Simulation summary

* α-cristobalite SiO2(101) slab bearing 4.9 single silanols (≡Si-OH) per square nanometer of surface, band of the Si-O stretch of OH bonded to Si (mixed with the bend of OH bonded to Si; the lower in wavenumber of 2 such; one mode per cell) at the reacting site after the step O-MoCl4* + BEt3 → O-MoEtCl3* + BEt2Cl (earlier: MoCl5 binds at O-H and loses Cl as HCl), 1.6 nm² cell: r2SCAN+rVV10 (remark: the product may have lower forms) mean length of the stretching bonds 1.627 Å, Cartesian force constant between the bond's two atoms (along the bond) 26.7 eV/Å², share of the named motion in the band 38 %